DFT results

Q: What does a collision-limit estimate on r2SCAN-D4//PBE0-D3(BJ) give for the gas-phase reaction NF2Cl → NF2 + Cl (remark: not checked against measurements)?
A: The common logarithm of an upper bound on the high-pressure-limit rate constant in s⁻¹ at 200 °C is 0.9, the common logarithm of an upper bound on the high-pressure-limit rate constant in s⁻¹ at 300 °C is 3.7 and the common logarithm of an upper bound on the high-pressure-limit rate constant in s⁻¹ at 400 °C is 5.6.